DFT-r2SCAN gives neutral Ta on the Si site (TaSi) in orthorhombic WTaSi (Pnma) (24-atom supercell) a density of states within about 0.4 eV of the Fermi energy of 0.521 states/eV per atom. DFT-r2SCAN gives chalcopyrite copper indium diselenide a calculated energy gap between occupied and unoccupied states of 0.034 eV. PET-OMat-S (machine-learned potential) gives Hg on the Cd site (HgCd) in B1 cadmium selenide (site fraction 1/16) a substitutional energy of 0.88 eV. HISS predicts that tetragonal Ga2PdPtCa (P4/nmm) has a density of states within about 0.4 eV of the Fermi energy of 0.365 states/eV per atom. SevenNet-0 (machine-learned potential) gives monoclinic MoV3B4 (Pm) a bulk modulus B_0 of 279 GPa. DFT-HSE06 predicts that a neutral Ti vacancy defect (VTi) (site 1 of 2) in monoclinic Ta3Ti3Si4 (C2) (supercell size: 30 atoms, reference: pure elements) (remark: doubtful: it includes the strain energy of another functional's geometry) has a ΔE_f of 4.23 eV. DFT-PBEsol predicts that orthorhombic PtGeTe (Pca2_1) has a G_VRH of 68.74 GPa, an E_Hill of 174.3 GPa, a Poisson's ratio (Voigt–Reuss–Hill average) of 0.268, a polycrystalline longitudinal elastic wave velocity v_l of 4.498 km s⁻¹, a v_t (polycrystal) of 2.534 km s⁻¹ and a Θ_D (elastic) of 307.0 K. DFT-HSE06 predicts that neutral Th on the Ra site (ThRa) in hexagonal ThRaN2 (P6_3/mmc) (32-atom supercell) has a calculated largest gap near E_F of 1.295 eV and a calculated energy gap between occupied and unoccupied states of 0.000 eV. DFT-HSE06 gives hexagonal RhSc6As2 (P-62m) (remark: doubtful: it includes the strain energy of another functional's geometry) a formation energy of -0.99 eV/atom. DFT-HSE06 predicts that Pt substituting for Zr in 1T-ZrTe2 (P-3m1) (1 in 9) (remark: doubtful) has a density of states within about 0.4 eV of the Fermi energy of 0.175 states/eV per atom. DFT-PBEsol predicts that a (101)-oriented tetragonal In4AgRh5 surface (P4/mmm) (12.5 Å slab) has a calculated band-gap energy of 0.00 eV. PET-OMat-S (machine-learned potential) gives trigonal VCrCsCl6 (P312) (remark: without LO-TO splitting) a top zone-centre optical mode of 300 cm^-1.